Computed values

DFT (PBEsol) run on Zr3PbO (Cmcm) finished: V/N = 18 Å³/atom
DFT-LDA run on Ge2SSe (R3m) finished: enthalpy of formation = -0.2 eV per atom